Simulation summary

α-quartz GeO$_2$, complex of an Al atom occupying a Ge lattice site and H at an interstitial site, charge +1, spin 1/2, about C1 symmetry, nucleus: Ge with 4 O at 1.73 to 1.75 Å, 4.02 Å from the atom with the most spin by DD-PBE0 on HSE06 geometries (remark: HSE06, which gave the structure, may spread the hole too far) → ⁷³Ge NQCC (eQV_zz/h) 11.9 MHz, ∫(ρ↑ − ρ↓) dV over the atom's Voronoi cell -0.001 electrons